Calculated properties

ordered Mg0.25Zn0.75O in Cm, under biaxial strain of +2.4% in the (100) plane, other dimensions fixed by MACE-MPA-0 (machine-learned potential) → minimum optical phonon frequency ω_min at the Γ point (imaginary modes negative) 97.27 cm-1
Ta5VC6 in C2/m by optB88-vdW → volume per atom 11 Å³/atom
Sr3Mn10O17 in R-3m by r²SCAN → maximum spin magnetic moment on a single atom 4.350 Bohr magnetons
A7 antimony, ε_biax = +1.2% in the (0001) plane by PBE+D3 → calculated bandgap energy 0.0 eV; vs measured: unstrained Sb (amorphous): band gap = 0.1 eV
NiCu2 in Fm-3m by GGA-PBEsol → density 7.817 g cm⁻³, mean distance to the closest neighbouring atom 2.340 Å, a 5.405 Å, mean distance d_avg of the 4 nearest atoms from the Cu site 2.340 Å
wurtzite GaP in P63mc by PBEsol+D3(BJ) → minimum optical phonon frequency ω_min at the Γ point (imaginary modes negative) 69.31 cm-1
MgZnCu in Imma, +3.6% uniaxial strain along [100] by DFT-LDA (remark: doubtful) → elastic strain energy 8.165 meV/atom, uniaxial stress (tension positive) 4.922 GPa
boron phosphide in R-3m by GGA-PBE → static εr 10; vs measured: BP (zincblende, F-43m): static permittivity = 11 (300 K)
Sn3TiS4Se4 in P3m1 by GGA-PBE (remark: doubtful: the gap is so narrow that the bands may be inverted) → conduction-band effective mass 0.74 m₀
Ag2CoSn in Fm-3m by DFT-LDA → calculated bandgap energy 0.0 eV
Pd in Im-3m by PET-OMAD-S (machine-learned potential) → energy relative to hcp 30.02 meV/atom
Sc3In2Al3N8 in Cm, Cm ordering, 67% unlike pairs by GGA-PBE (remark: doubtful: it includes the strain energy of another functional's geometry) → relative energy vs. the C2/m ordering with 33% heteroatomic pairs 39.69 meV/atom
AuCu3Sb4 in P2/m by GGA-PBEsol → mean distance d_avg of the 6 nearest atoms from the Sb site 2.761 Å
Al4AsSb3 in Cmmm by LAK → volume per atom 21 Å³/atom
rock-salt lanthanum monoselenide in Fm-3m, external pressure of 1.5 GPa by rev-vdW-DF2 → average DOS within approximately ±0.2 eV of the Fermi level 0.521 states/eV per atom, ⟨vF⟩ 8.179 10⁵ m/s
Cd2Zn3Se2Te3 in R3m by GGA-PBE (remark: without LO-TO splitting) → maximum zone-center phonon frequency (no LO-TO splitting) 190 cm-1
lead selenide, two-dimensional structure, -0.5% in-plane uniaxial strain perpendicular to the shortest lattice vector by PET-OMat-S (machine-learned potential) → minimum optical phonon frequency ω_min at the Γ point (imaginary modes negative) 29.49 cm-1
In2NAs in Pmn21, under biaxial strain of +3.6% in the (001) plane, other dimensions fixed by MACE-MPA-0 (machine-learned potential) (remark: without LO-TO splitting) → maximum zone-center phonon frequency (no LO-TO splitting) 434 cm-1
barium manganese fluoride in Cmc21, spin-paired calculation by LDA+U (remark: doubtful: it includes the strain energy of another functional's geometry) → energy difference ΔE with respect to the ferromagnetically initialised state 4086 meV per Mn atom
PdAuSn6Bi2 in P2, ε_biax = -2.4% in the (100) plane by GGA-PBEsol → a 6.638 Å, lattice constant b 6.401 Å, unit-cell edge length c 6.514 Å, density 9.615 g cm⁻³, mean distance to the closest neighbouring atom 2.810 Å, min. Pd–1NN distance 2.729 Å
InGaAs2 in P3m1, -0.8% biaxial strain in the (0001) plane by MACE-MPA-0 (machine-learned potential) → minimum optical phonon frequency ω_min at the Γ point (imaginary modes negative) 37.94 cm-1
Ca2TiSiO6 in P4/mmm, -1.5% uniaxial strain along [001] by GGA-PBE → a 5.277 Å, unit-cell edge length c 3.756 Å, density 4.003 g cm⁻³, mean distance to the closest neighbouring atom 1.980 Å, min. Si–1NN distance 1.778 Å, distance from Si to its farthest first-shell neighbor 1.878 Å
1T-HfS2 in P-3m1 by r²SCAN → conduction-band effective mass 0.59 m₀
WReTe4 in P-6m2, at 6 GPa by DFT-LDA → volume per atom 21 Å³/atom
AlB2P3 in P3m1 by PET-OMat-S (machine-learned potential) (remark: doubtful: it includes the strain energy of another functional's geometry) → ΔHf 0.1 eV per atom
aluminum niobate in Imm2, ε_biax = +3% in the (001) plane by GLLB-SC → directional harmonic mean hole mass ⟨1/mh*⟩⁻¹ 4.252 m₀
Fe2PtNi in P2/m by PET-OMat-S (machine-learned potential) → Hill-averaged shear modulus GH 82.75 GPa, polycrystalline Young's modulus (Hill) 212.6 GPa, Poisson's ratio (Hill) 0.285, polycrystalline P-wave velocity 4.800 km/s, polycrystalline shear wave velocity 2.633 km/s, θD from the mean sound velocity 374.5 K
ordered Cd0.2Hg0.8S in R3m by Stillinger-Weber (force field) → Hill-averaged shear modulus GH 27.20 GPa, polycrystalline Young's modulus (Hill) 71.88 GPa, elastic constant C11 105.4 GPa, elastic constant C12 49.71 GPa, elastic constant C13 45.51 GPa, elastic constant C33 110.7 GPa
AlPN2 in P-6m2, lattice parameters set to AlBN2 values by PBE+D2 → average DOS within approximately ±0.2 eV of the Fermi level 0.312 states/eV per atom, ⟨vF⟩ 6.993 10⁵ m/s
NiTi in I4/mmm by GGA-PBEsol → magnetization M 0.0 μ_B/atom
MoVS2Se2 in P3m1 by DFT-LDA → average DOS within approximately ±0.4 eV of the Fermi level 0.404 states/eV per atom, spin polarisation near the Fermi level -8.60 %, maximum spin magnetic moment on a single atom 0.496 Bohr magnetons
Fe6CoNi in Amm2, ε_biax = +0.5% in the (001) plane by PET-OMat-S (machine-learned potential) → elastic strain energy 0.549 meV/atom, average in-plane stress (tensile positive) 1.515 GPa